Compound & Case & Method & Remark & Total EI cross section (50 eV) [Å²] & Total EI cross section (70 eV) [Å²] & Total EI cross section (100 eV) [Å²] & Total EI cross section (200 eV) [Å²] & Total EI cross section (500 eV) [Å²] & Total EI cross section (1000 eV) [Å²] \\
\hline
gaseous Ru(EtCp)Et(CO) & name: carbonyl(ethyl)(ethylcyclopentadienyl)ruthenium & binary-encounter-Bethe (BEB) theory on Hartree-Fock orbitals with an ωB97M-V threshold & not checked against measurements; Hartree-Fock's electronic state may differ from DFT's & 27.1 & 29.0 & 28.5 & 23.0 & 13.7 & 8.33 \\